DFT results

1. SiCl2N(CH3)2* on Si-terminated CoSi2(111): rev-vdW-DF2 shortest bond from adsorbate N to surface Si 2.00 Å, shortest bond from adsorbate Si to surface Co 2.23 Å, shortest bond from adsorbate Si to surface Si 2.69 Å, C-N bond length within the adsorbate 1.49 Å, N-Si bond length within the adsorbate 1.89 Å, longest Si-Cl bond length within the adsorbate 2.12 Å
2. NH2(ads) on Si-terminated t-MoSi2(112) with preadsorbed Si (16.9 nm⁻²), supercell area of 1.24 nm²: rev-vdW-DF2 (remark: the surface itself rearranges; the layer rearranges into a lower form than its reference; the layer has a lower arrangement that the search missed) shortest bond from adsorbate N to surface Si 1.73 Å, N-H bond length within the adsorbate 1.02 Å
3. SiI3N(C(CH3)(NCH3))(CH3) adsorbate on Co–Si-terminated CoSi(100): rev-vdW-DF2 (remark: a lower, chelated state may have been missed; some starts fell apart, so it may be short-lived) shortest bond from adsorbate N to surface Si 1.89 Å, shortest bond from adsorbate N to surface Co 2.06 Å, shortest bond from adsorbate C to surface Co 2.06 Å, shortest bond from adsorbate I to surface Co 2.54 Å, longest C-N bond length within the adsorbate 1.48 Å, C-C bond length within the adsorbate 1.52 Å
4. CH3N adsorbed on Si-terminated HfSi(210) (axes b < c < a): rev-vdW-DF2 shortest bond from adsorbate N to surface Si 1.80 Å, shortest bond from adsorbate N to surface Hf 2.20 Å, C-H bond length within the adsorbate 1.10 Å, C-N bond length within the adsorbate 1.48 Å
5. iPr-amd adsorbed on Si-terminated NiSi2(111), iPr-amd: N,N'-diisopropylacetamidinate: rev-vdW-DF2 shortest bond from adsorbate N to surface Si 1.87 Å, longest C-C bond length within the adsorbate 1.53 Å, longest C-N bond length within the adsorbate 1.51 Å
6. pyridine adsorbed on bare NiSi(010), in the setting Pnma, whose b is the shortest axis, molecularly adsorbed at 0.89 per nm²: rev-vdW-DF2 (remark: may include a relaxation of the slab itself; the thin slab distorts; the surface is metastable, as it has a lower form) shortest bond from adsorbate N to surface Si 1.83 Å
7. atomic N adsorbed on Si-terminated Mo5Si3(110): rev-vdW-DF2 shortest bond from adsorbate N to surface Si 1.80 Å, shortest bond from adsorbate N to surface Mo 1.99 Å
8. SiBrN(CH3)2* on Si-terminated TaSi2(10-12): rev-vdW-DF2 shortest bond from adsorbate N to surface Si 1.94 Å, shortest bond from adsorbate Si to surface Si 2.49 Å, shortest bond from adsorbate Si to surface Ta 2.61 Å, longest C-N bond length within the adsorbate 1.49 Å, N-Si bond length within the adsorbate 1.92 Å, Si-Br bond length within the adsorbate 2.31 Å
9. NO on the Si-terminated PtSi(011) surface (axes b < a < c): rev-vdW-DF2 shortest bond from adsorbate N to surface Si 1.82 Å, shortest bond from adsorbate N to surface Pt 2.32 Å, shortest bond from adsorbate O to surface Si 1.72 Å, N-O bond length within the adsorbate 1.48 Å
10. atomic N adsorbed on Ni-terminated δ-Ni2Si(100) (axes b < a < c): rev-vdW-DF2 shortest bond from adsorbate N to surface Si 1.77 Å, shortest bond from adsorbate N to surface Ni 1.86 Å
11. benzotriazole adsorbed on dried amorphous SiO2, with strained, exposed Si and 1.4 free OH per nm², coverage 0.69 per nm², intact: r2SCAN+rVV10 (remark: one small patch, and a learned potential made the glass; the surface is metastable, as it has a lower form) shortest bond from adsorbate N to surface Si 1.89 Å, largest change in N-N bond length on adsorption -0.034 Å
12. N adatom on Mo(110) already carrying 16.9 Si atoms/nm², supercell area of 1.12 nm²: rev-vdW-DF2 shortest bond from adsorbate N to surface Si 1.75 Å
13. N(CH3)2 adsorbed on silicon-terminated C54-TiSi2(111) after deposition of 8.8 at./nm² of silicon, supercell area of 1.36 nm²: rev-vdW-DF2 shortest bond from adsorbate N to surface Si 1.72 Å, longest C-H bond length within the adsorbate 1.11 Å, C-N bond length within the adsorbate 1.46 Å
14. atomic N adsorbed on Si0.5Ge0.5(100)-(2×1), with one Cl on each dimer atom, adsorbate surface density 0.82 × 10¹⁸ m⁻²: r2SCAN+rVV10 (remark: one random arrangement of the alloy; a bond of the surface opens) shortest bond from adsorbate N to surface Si 1.75 Å
15. atomic N adsorbed on Si(100)-(2×1), with one NH2 and one H on each dimer, and every NH2 on the same side of the row, coverage 0.85 per nm²: r2SCAN+rVV10 (remark: the gap nearly closes, so it's sensitive to the cell and method; a bond of the surface opens) shortest bond from adsorbate N to surface Si 1.65 Å
16. SiCl3N(C(CH3)(NCH3))(CH3) adsorbed on Si-terminated MnP-type RhSi(011) (axes b < a < c): rev-vdW-DF2 (remark: a lower, chelated state may have been missed) shortest bond from adsorbate N to surface Si 1.94 Å, longest C-N bond length within the adsorbate 1.49 Å, C-C bond length within the adsorbate 1.50 Å, N-Si bond length within the adsorbate 1.76 Å, longest Si-Cl bond length within the adsorbate 2.05 Å